Computed values

We ran GGA-PBEsol on K₂CdBr₂Cl₂ in C2/m (remark: doubtful: the cell and its end members may not have kept one structure) and found that its mixing enthalpy with respect to C2/m K₂CdBr₄ and C2/m K₂CdCl₄ is 2.242 meV/atom.

We ran HSE on InGa₄P₃As₂ in R3m (uniaxial strain ε = +1% along [112̄0]) and found that its atomic volume is 22.6 Å3/atom.